Simulation summary

Q: What does r2SCAN meta-GGA give for the Co dopant in an asymmetrical Σ9 [1-10] (111)/(-1-15) tilt grain boundary of FCC Cu (replacing copper 1.2 Å from the grain-boundary plane, one solute atom for every 1.00 nm²) (remark: this method missed its lab check)?
A: The E_seg vs. substitutional solute in bulk Cu (E_seg < 0: segregation favored) is 0.02 eV.